* O6SnTa2 in C2/c: MACE-MPA-0 (machine-learned potential) ΔE_f -2.7 eV/atom
* ordered Mo0.75W0.25Te2 in Pm: OFR2 (remark: doubtful: it includes the strain energy of another functional's geometry) ΔE_f -0.2 eV/atom
* MgZn2 in C2/c: r2SCAN minimum distance between any two atoms 2.691 Å
* Ag2Al in P21/m: LDA (remark: doubtful: it includes the strain energy of another functional's geometry) ΔE_f -0.1 eV/atom
* LiTi3O6 in R3, neutral Li-on-Ti antisite (site 3 of 3), 40-atom cell, from the pure elements: AM05 (remark: doubtful: it includes the strain energy of another functional's geometry) formation energy E_f 0.7 eV
* IO6PtRb(11-20) slab in P312, 10.4 Å thin film: r2SCAN specific surface energy 1.0 J/m2
* Nb2FeRh9 in P4/mmm: PBEsol DOS within ~0.4 eV of E_F 0.792 states/eV per atom, DOS spin polarization near E_F 9.42 %, maximum atom-resolved spin moment 3.030 μ_B
* O4PdSr2 in Pbam, Cl_O (next to 1 Pd), substituted fraction x = 1/16: PBEsol theoretical maximum gap around the Fermi energy 0.271 eV, theoretical energy separation between the highest filled and lowest empty states 0.000 eV
* SrUO4 in R-3m, (11-20) surface, 5.8 Å film: HSE06 E_vac − E_CBM 2.1 eV
* Cu3Se2Te2V in Cmm2, P_Te, substituted fraction x = 1/8: PET-OMat-S (machine-learned potential) energy of substitution 0.5 eV
* AgCu4(001) slab in C2/m, 8.2 Å thin film: r2SCAN specific surface energy 1.7 J/m2
* Ge2LaMnPd in I-4m2, neutral V_Pd, 25-atom host supercell: r2SCAN average outward displacement of the defect's nearest neighbors -0.071 Å, max. displacement of host atoms 0.076 Å
* Co2Ni2Pt(001) slab in C2/m, 12.1 Å thin film: r2SCAN work function Φ 4.2 eV
* Au3Cu(10-10) slab in P63/mmc, 9.7 Å thin film: r2SCAN+SOC (remark: doubtful) work function Φ 5.2 eV
* ScNbGe in P4/nmm, (001) surface, 7.4 Å film: PBEsol specific surface energy 1.2 J/m2
* As2LaZn2 in P-3m1: PBEsol elastic constant C33 116.2 GPa, elastic constant C44 35.35 GPa, ν_H 0.322, longitudinal sound speed in the polycrystalline material 4.244 km/s, transverse sound velocity v_t of the polycrystalline aggregate 2.175 km/s, elastic Debye temperature θ_D 261.4 K
* Mg3SSnTe3 in Cm: WC (remark: doubtful: the gap is so narrow that the bands may be inverted) m_e* 0.25 m₀
* MnIr3 in P63/mmc: r2SCAN (remark: not the ground state) DOS within ~0.4 eV of E_F 1.036 states/eV per atom, DOS spin polarization near E_F 45.70 %, polycrystalline shear modulus in the Voigt-Reuss-Hill approximation 121.9 GPa, E_VRH 315.1 GPa, elastic constant C11 428.3 GPa, elastic constant C12 131.9 GPa
* CuGe2LaRh in I-4m2: HSE03 theoretical VBM–CBM gap 0.0 eV
* SrPt4Ge12 in Im-3, Si substituting for Ge, 8.33% Si: r2SCAN unit-cell edge length a 8.658 Å, average bond length at the dopant site (4 nearest neighbors) 2.453 Å, volume change per atom -0.881 %
* chalcopyrite AgGaSe2 in I-42d, I substituting for Se, 1 in 16: r2SCAN unit-cell edge length a 6.045 Å, c-axis length 11.24 Å, average bond length at the dopant site (4 nearest neighbors) 2.896 Å, volume change per atom 3.163 %
* AgCoZr4 in P4/mcc, Hf_Zr, substituted fraction x = 1/16: PBEsol energy of substitution 0.0 eV
* MgMo2Si2 in P4/mbm, neutral O_i, 30 atoms per supercell, pure elements as reference: LDA (remark: doubtful: it includes the strain energy of another functional's geometry) formation energy E_f -2.0 eV
* Co2Hf3Rh(110) slab in P4/mmm, 8.9 Å thin film: HSE06 theoretical VBM–CBM gap 0.0 eV
* YPtAl in Pnma, (010) surface, 6.6 Å film: r2SCAN DOS within ~0.2 eV of E_F 0.778 states/eV per atom
* β-gallium selenide, Pd_Ga, substituted fraction x = 1/16: HSE06+D3(BJ) theoretical energy separation between the highest filled and lowest empty states 0.000 eV
* α-C2SiTi3: LDA DOS within ~0.4 eV of E_F 0.312 states/eV per atom
* I6Na2Tc in R-3, Se_I, substituted fraction x = 1/24: r2SCAN DOS within ~0.4 eV of E_F 0.728 states/eV per atom
* Pb6S5Te in P2/m, (110) surface, 3.7 Å film: LDA ionization potential (IP) 4.4 eV
* ordered InSe0.5S0.5 in Imm2: PET-OMAD-S+D3(BJ) (machine-learned potential) ΔE_f -0.5 eV/atom
* CrFe3Sb4 in P-3m1, Bi_Sb (next to 3 Cr and 3 Fe), substituted fraction x = 1/16: PBEsol energy of substitution 0.7 eV
* IrNi2PtSi4 in Pm, As_Si (next to 2 Ir, 2 Ni, 2 Pt and 2 Si), doped with 6.25% arsenic: r2SCAN DOS within ~0.4 eV of E_F 0.271 states/eV per atom